With GFN1-xTB (tight binding), we obtain for a sheet of titanium(IV) sulfide (TiS2) a calculated minimum direct energy gap of 0.494 eV.
With PBEsol, we obtain for GaAlAsSb [R3m] a calculated minimum direct energy gap of 0.384 eV.
With PW91, we obtain for SiGe [R-3m] a calculated minimum direct energy gap of 0.509 eV.
With PBE, we obtain for HgZnS2 [P2] (+2.4% uniaxial strain along [001], other dimensions held) a calculated minimum direct energy gap of 0.670 eV.
Calculations on BaPbZr2O6 [Pmm2] with GW (G₀W₀@PBE) yield a calculated minimum direct energy gap of 4.663 eV.
Calculations on barium aluminum tantalate (Ba2AlTaO6) [P4/mmm] (biaxially strained by -1% in the (100) plane) with vdW-DF-C09 yield a calculated minimum direct energy gap of 1.164 eV.
With PBE, we obtain for a sheet of Sb2S3 (on the lattice of Sb2Se3) a calculated minimum direct energy gap of 0.972 eV.
With LDA, we obtain for α-Sr3P2O8 [R-3m] (-1% uniaxial strain along [11-20]) a calculated minimum direct energy gap of 5.665 eV.